Simulation summary

## Mg<sub>3</sub>La<sub>2</sub>Cu (space group Pmm2, no. 25)
HSE06 results
calculated energy band gap: 0.00 eV